Simulation summary

DFT (r2SCAN) run on Pd2NiIn (space group P4/mmm) finished: elastic tensor component C12 = 128.2 GPa, elastic tensor component C13 = 140.7 GPa, elastic tensor component C33 = 209.5 GPa, elastic tensor component C44 = 79.06 GPa, largest local spin magnetic moment μ_spin = 0.636 μB, Poisson's ratio from the Hill-averaged bulk and shear moduli = 0.341
DFT-PBEsol run on USn (space group P4/mmm, no. 123) finished: elastic tensor component C12 = 25.24 GPa, elastic tensor component C13 = 84.37 GPa, elastic tensor component C33 = 168.0 GPa, elastic tensor component C44 = 54.87 GPa, largest local spin magnetic moment μ_spin = 1.848 μB, Poisson's ratio from the Hill-averaged bulk and shear moduli = 0.319